Compound  Symmetry  System  Theory  Remark  Defect formation energy at mid-gap [eV]
CsOH  Pnma, orthorhombic  potassium atom occupying a cesium lattice site, growth conditions giving the lowest defect formation energy  r²SCAN with HSE06 band edges  -  0.23
AgMg$_{2}$InTe$_{4}$  I$\bar{4}$2m, tetragonal  lithium atom occupying a magnesium lattice site, growth conditions giving the lowest defect formation energy  r²SCAN+rVV10 with HSE06 band edges  -  0.21
Ta$_{2}$Pt$_{3}$Se$_{8}$  Pbam, orthorhombic  molybdenum atom occupying a tantalum lattice site, growth conditions giving the lowest defect formation energy  r²SCAN with HSE06 band edges  further charges may be stable  0.54
AgScSe$_{2}$  P$\bar{3}$m1, trigonal  fluorine atom occupying a selenium lattice site, growth conditions giving the lowest defect formation energy  r²SCAN with HSE06 band edges  -  1.50